[optB88-vdW//rev-vdW-DF2] the reaction cyclo[CCCHCHCH]* → CHCHCHCC* on Al-terminated RuAl(100) precovered with 5.6 Cl per nm², 1.07 nm² cell (remark: the same calculation in rev-vdW-DF2 missed its lab check on clean surfaces' barriers; the layer rearranges into a higher form than its reference, and a lower one may exist; the search may have missed a lower arrangement of the layer): activation barrier from the adsorbed reactant = 1.66 eV
[optB88-vdW//rev-vdW-DF2] the reaction MoCp(NO)* → Mo(Cp)* + NO* on Mo(110) (remark: the same calculation in rev-vdW-DF2 missed its lab check; only an estimate, as no saddle converged): activation barrier from the adsorbed reactant = 0.92 eV